crystal; space group; case; method; remark; result
a-InGaO (In:Ga = 1:5); -; "O atom (neighbours Ga at 1.84 Å (which has 4 O), Ga at 1.88 Å (4 O), In at 2.26 Å (6 O); 3.8 Å from the defect) at an O vacancy holding one H (charge +1; as H on metal; the missing O was bonded to 3 Ga; nearest metals Ga at 1.5 Å, Ga at 1.9 Å, Ga at 3.4 Å, Ga at 3.6 Å and Ga at 3.6 Å)"; r2SCAN ΔSCF; "not checked against measurements; a learned potential made the glass; includes a lasting rearrangement of the glass; without the cell's charged background, about 0.2 eV higher per unit of positive charge"; ΔEB(O 1s) with respect to the pristine-film O average 0.26 eV
(101) surface of α-cristobalite SiO₂ with 4.9 Q³ silanols per nm²; -; "reaction B-O-H* + InMe3 → B-O-InMe2* + CH4 (next cycle's ligand exchange; following O-H* + BCl3 → O-BCl2* + HCl and then O-BCl2* + H2O → O-BCl(OH)* + HCl and then O-BCl(OH)* + H2O → O-B(OH)2* + HCl; the grafted B is bonded to one O of the surface), 1.63 nm² cell"; RPBE//r2SCAN+rVV10; not checked against measurements; "E_ads before reaction (negative = bound) 0.07 eV; reaction energy ΔE at the best site sampled, with reactants and products at infinite separation -1.13 eV"
β-ZrF4(-111); -; reaction Zr* + 4 F* + 3 HI(g) → Zr vacancy + ZrFI3(g) + 3 HF(g) at a top Zr atom (originally bonded to 6 F), 1.80 nm² cell; rev-vdW-DF2//r2SCAN+rVV10; r2SCAN+rVV10 missed its lab check on which materials etch; overall reaction energy, normalized per atom removed 3.06 eV
h-BN; P6₃/mmc, #194; Mg_{B}–B_{N} center, at the measured lattice, charge +2, spin 1/2, about Cs symmetry, nucleus: B with 3 N at 1.43 to 1.54 Å, 2.45 Å from the atom with the most spin; HSE; in a test radical the isotropic part was over 25% off the all-electron value; "boron-11 hyperfine tensor eigenvalue closest to zero 5.90 MHz; ¹¹B principal hyperfine component A2 (intermediate in magnitude) 8.45 MHz; ¹¹B principal hyperfine component Azz (largest in magnitude) 10.5 MHz; core spin-polarisation contribution to the ¹¹B Fermi contact term -1.06 MHz"
cubic NiAl; Pm3̄m, #221; vacancy-mediated Ca diffusion, on Al's site, paired with a vacancy of Al; PBEsol on r2SCAN geometries; "not checked against measurements; in the lowest pair an atom of Ni has filled the Al vacancy and left its own site empty"; vacancy–solute binding energy, positive for attraction 0.65 eV
monoclinic Ni₃Sn₄; C2/m, #12; -; RPBE + Boltzmann transport; the same calculation in r2SCAN missed its lab check; "ρxx at 673 K (phonon-limited, along a) 53.6 micro-ohm cm; ρyy at 673 K (phonon-limited, along b) 26.5 micro-ohm cm; intrinsic (phonon) electrical resistivity ρzz at 673 K 48.4 micro-ohm cm; phonon-limited ρxz at T = 673 K 17.5 micro-ohm cm; orientationally averaged phonon-limited resistivity at 673 K 36.5 micro-ohm cm"
amorphous oxide with a metal composition of In:Ga:Zn = 2:3:1; -; "O atom (bonded to 2 In and 2 Ga; 2.87 Å from the defect) at interstitial H (charge -1; as a hydroxyl; nearest metals Zn at 2.2 Å, In at 2.4 Å, In at 2.6 Å, In at 2.8 Å and Ga at 3.3 Å)"; r²SCAN; "such values missed their lab check; a learned potential made the glass; metals trap two of the electrons, and in HSE06 such forms are almost never as stable as charge +1"; "C_Q (e²qQ/h) of ¹⁷O 2.46 MHz; quadrupolar asymmetry 0.40"
a-InGaZnO₄ (low density, 4.75 g/cc); -; "19 O atoms (those within 4 Å of the defect) at an O vacancy with one H 4.1 Å away (charge +1; as H on metal; the missing O was bonded to 2 Ga and 1 Zn; the metals nearest to the vacant site are Zn at 2.0 Å, Ga at 2.5 Å, Ga at 3.3 Å, In at 3.6 Å and In at 3.7 Å)"; r²SCAN; "not checked against measurements; a learned potential made the glass; includes a lasting rearrangement of the glass; without the cell's charged background, about 0.2 eV higher per unit of positive charge"; initial-state contribution to the mean oxygen 1s binding-energy shift from the same atoms in the absence of the defect -0.10 eV
the aqueous oxidation of the Si-Ge bond of SiH2(OH)-GeH3 (a cluster model of SiGe) by H2O2 with HF; -; 3 further explicit waters, etchant at 1 mol/L, its parts already together, multistep oxidation; PBE0-D3(BJ)/SMD//B3LYP-D4; this method missed its lab check; "G(reactant complex) − G(separated reactants) at 25 °C 11.6 kJ mol⁻¹; Gibbs free energy of the first transition state (Si-O bond formation and 5 H transfers) relative to the separated reactants at 25 °C 55.9 kJ mol⁻¹; ΔG of the adduct intermediate with respect to the separate reactants at 25 °C 32.4 kJ mol⁻¹; ΔG_rel(TS2) vs. separated reactants, Ge-O making, Si-Ge and O-O breaking, 3 H transfers, 25 °C 77.6 kJ mol⁻¹; free energy of the product complex with respect to the isolated reactants at 25 °C -436.6 kJ mol⁻¹"
amorphous Ga-Zn oxide (Ga:Zn = 1:2); -; "Zn atom (bonded to 4 O; 3.27 Å from the defect) at an O vacancy (charge +2; the missing O was bonded to 1 Ga and 2 Zn; nearest metals Zn at 2.1 Å, Zn at 2.1 Å, Ga at 2.5 Å, Zn at 2.9 Å and Zn at 3.3 Å)"; r²SCAN; "not checked against measurements; a learned potential made the glass; includes a lasting rearrangement of the glass; without the cell's charged background, about 0.2 eV higher per unit of positive charge; with the core hole its sign may differ"; "initial-state ΔBE(Zn 1s) vs. the Zn mean in the defect-free film -0.07 eV; initial-state ΔBE(Zn 1s) vs. the same atom without the defect -0.74 eV"
H_i near the SiO₂/Si-strained Si₀.₇₅Ge₀.₂₅(110) interface; -; 0.2 Å into the Si0.75Ge0.25 from interface 1, bonded to 1 Si at charge +1, bonded to 1 Si at charge -1, Fermi level at the VBM of Si0.75Ge0.25, against H2 molecules; r²SCAN; "one site in one model; its rebonding leaves an atom further out short of a bond; not checked against measurements"; E^f (q = 0) 1.41 eV
gaseous AlMe3(NH3); -; name: amminetrimethylaluminium; binary-encounter-Bethe (BEB) theory on Hartree-Fock orbitals with an ωB97M-V threshold; this method missed its lab check; peak value of the total electron ionisation cross-section Q_ion 16.0 Å²
N_O near the SiO₂/GaN polar-face interfaces; -; 2.6 Å into the amorphous SiO2 from interface 2, the N face, (000-1), of GaN against SiO2, at a site bonded to 2 Si; HSE; one site in one model; "net spin magnetic moment in charge state +3 0.00 μB; distance from the N atom to its nearest bonded neighbor, O, in the +3 charge state 1.183 Å; atomic charge of N in the intrinsic atomic orbital basis, charge state +3 -0.05 e"
Nb at the coincidence interface of Mo(110) with two sheets of graphene; -; one solute atom per 1.12 nm², matched at 16:22 surface cells, rotated by 6.2°, graphene strained by -0.1% and -2.6%; rev-vdW-DF2; "the same calculation in r2SCAN missed its lab check; an idealized interface, with no sites tried inside the graphene"; solute-induced change in the work of separation per solute atom in the Rice-Wang model, solute on the Mo side after fracture (negative = embrittling) 0.31 eV
Si-I; -; Oᵢ–Te_{Si} center, charge +1, spin 1/2, about Cs symmetry, nucleus: Te with 4 Si at 2.58 to 2.68 Å, part of the defect, 2.68 Å from the atom with the most spin; r2SCAN on HSE06 geometries; "probably depends on the cell's size; the isotropic part lacks core polarization; in a test radical the isotropic part was over 25% off the all-electron value"; "¹²⁵Te isotropic hyperfine coupling constant A_iso -2973 MHz; anisotropic ¹²⁵Te hyperfine constant b (A∥ = a + 2b) 21.3 MHz"
pair of neutral La and Re atoms in vacuum; -; lowest electronic state found, head-on collision, by centre-of-mass energy; scalar-relativistic LDA; not checked against measurements; "distance of closest approach r0 at E = 1000 eV 0.759 Å; distance of closest approach r0 at E = 3000 eV 0.562 Å"